First-principles data

Task: estimate the r2SCAN+D3(BJ) result for 3R-TaS2 (R3m) (-1% uniaxial strain along [1-100]).
Answer: mean transverse strain 0.212 %

Q: What does rMS-RPBEl give for Au2TiF6 (P-31m, no. 162)?
A: The volume is 14.9 Å³ per atom.

Task: estimate the MACE-MPA-0 (machine-learned potential) result for Ba3C (Cmme, no. 67) (remark: doubtful: it relaxed to a cell whose proportions differ from the given one's by over 8%; without LO-TO splitting).
Answer: highest zone-center phonon 363 cm⁻¹

Task: estimate the PET-OMat-S (machine-learned potential) result for Fe3Se4 (C2/m, no. 12) (uniaxially strained by -3% along [100], zero transverse strain).
Answer: energy relative to the unstrained cell 4.386 meV/atom and uniaxial stress, positive in tension -2.885 GPa

Task: estimate the DFT-HSE06 result for UPt4Cd (F-43m, no. 216) (remark: not the ground state).
Answer: magnetic moment 0.33 μB per atom

Task: estimate the DFT-r2SCAN result for HfZrSn2O8 (P422, no. 89).
Answer: electron effective mass 0.48 electron masses

Q: What does MGGAC give for Na2PbSiSe4 (I-42m)?
A: The hole mass (harmonic mean over directions) is 0.450 m_e and the median energy of the optical transitions is 5.616 eV.

Task: estimate the SevenNet-l3i5 (machine-learned potential) result for CaScAl4 (Pmma, no. 51).
Answer: volume 19.8 Å³ per atom

Task: estimate the DFT-PBEsol result for Ge3Si3N8 (R3, no. 146) ((0001) plane strained biaxially by +1.5%, remaining dimensions unchanged).
Answer: energy relative to the unstrained cell 7.999 meV/atom and mean in-plane stress, positive in tension 8.065 GPa

Task: estimate the DFT-PBEsol result for InAsO4 (P2_1/c, no. 14).
Answer: lowest optical phonon at the zone centre (negative if imaginary) 95.69 cm⁻¹

Q: What does DFT-r2SCAN give for Fe7Al (I4/mmm, no. 139) (+2.4% biaxial strain parallel to (001))?
A: The volume is 12.1 Å³ per atom.

Q: What does MACE-MPA-0 (machine-learned potential) give for GaBAs2 (R3m, no. 160)?
A: The formation energy is 0.04 eV per atom.

Q: What does PET-OMAD-S (machine-learned potential) give for Y3ScGa2Se6 (Cm, no. 8) ((100) plane strained biaxially by +1.6%, remaining dimensions unchanged)?
A: The energy relative to the unstrained cell is 4.714 meV/atom and the mean in-plane stress, positive in tension is 1.945 GPa.

Task: estimate the DFT-PBEsol result for Ir2AgCu3Al2 (R3m, no. 160) (+2% biaxial strain parallel to (0001)).
Answer: calculated band gap 0.00 eV

Task: estimate the DFT-HSE06 result for CaFeOTe (P2_1/m, no. 11).
Answer: magnetic moment 0.00 μB per atom

Q: What does DFT-r2SCAN give for NbPt5Zn2 (I4/mmm, no. 139) (-2% biaxial strain parallel to (001))?
A: The lattice constant a is 3.886 Å, the lattice constant c is 15.64 Å, the density is 16.85 g/cm³, the mean distance to the nearest neighbour is 2.691 Å, the shortest distance from Zn to its first shell of neighbours is 2.672 Å and the longest distance from Zn to its first shell of neighbours is 2.765 Å.

Task: estimate the DFT-PBEsol result for WTa2Al8 (C2/m, no. 12) (uniaxial strain ε = -1% along [001]).
Answer: volume 15.5 Å³ per atom

Q: What does DFT-r2SCAN give for In4GaP5 (I-4)?
A: The electron effective mass is 0.09 electron masses.

Q: What does DFT-PBEsol give for Zr2FeIr2CoGa2 (P-4m2, no. 115)?
A: The transverse speed of sound in a polycrystal is 2.433 km/s and the elastic Debye temperature is 333.0 K.

Q: What does r2SCAN+rVV10 give for CoSn2 (I4/mcm, no. 140)?
A: The calculated band gap is 0.00 eV.

Task: estimate the DFT-r2SCAN result for Cd3Mg5Se4Te4 (R3m, no. 160).
Answer: density 4.358 g/cm³, mean distance to the nearest neighbour 2.669 Å, lattice constant a 4.420 Å, lattice constant c 86.80 Å and mean distance from the Mg site to its 4 nearest neighbours 2.693 Å

Q: What does EAM (force field) give for Ta4W5 (I4/mmm, no. 139)?
A: The volume is 16.7 Å³ per atom.

Q: What does PET-MAD-S 1.6 (machine-learned potential) give for La8Pd2Ag (C2/m, no. 12) (remark: without LO-TO splitting)?
A: The highest zone-center phonon is 121 cm⁻¹.

Q: What does PET-MAD-S 1.6 (machine-learned potential) give for SrPbCu2As2 (P-3m1, no. 164)?
A: The shear modulus (Hill average) is 31.24 GPa, the Young's modulus (Hill average) is 79.90 GPa, the elastic constant C11 is 123.9 GPa, the elastic constant C12 is 45.72 GPa, the elastic constant C13 is 36.99 GPa and the elastic constant C33 is 74.45 GPa.

Task: estimate the G0W0+BSE result for C3H5AuClN (P2_1/m, no. 11) (P = 1 GPa).
Answer: binding energy of the lowest direct exciton 1.277 eV, energy of the lowest bright exciton 4.561 eV and refractive index at 589 nm with excitons 1.881

Task: estimate the DFT-r2SCAN result for Ac2SeTeH2 (P-3m1, no. 164).
Answer: formation energy -1.62 eV per atom

Task: estimate the DFT-PBEsol result for RaSrSTe (R3m, no. 160).
Answer: electron effective mass 0.40 electron masses

Q: What does GW (G0W0@PBE) give for K2Pb2AsP (R3m, no. 160)?
A: The calculated smallest direct gap is 0.648 eV.

Q: What does PET-OMat-S+D3(BJ) (machine-learned potential) give for C17Fe5PdO16 (P-1, no. 2)?
A: The lowest optical phonon at the zone centre (negative if imaginary) is 16.84 cm⁻¹.

Task: estimate the DFT (LDA) result for rock-salt HgO (Fm-3m, no. 225) (initial structure: rock salt).
Answer: density of states within about 0.2 eV of the Fermi level 0.377 states/eV per atom and mean Fermi velocity 3.302 10⁵ m/s

Task: estimate the r2SCAN+rVV10 result for h-BN (P63/mmc) (-3.6% uniaxial strain along [1-100], other dimensions held).
Answer: mean distance to the nearest neighbour 1.405 Å, shortest distance from N to its first shell of neighbours 1.405 Å and longest distance from N to its first shell of neighbours 1.425 Å

Q: What does SevenNet-l3i5 (machine-learned potential) give for MnNi3Al2 (P4/mmm, no. 123)?
A: The volume is 11.8 Å³ per atom.